How well do first-principles methods describe LiMnCrF6 (P321)?

Density
- lab: 3.698 g/cm³ (trigonal, X-ray density)
- lab: 3.64 g/cm³ (trigonal, pycnometry)
- calculated, r2SCAN+U: 3.69 g/cm³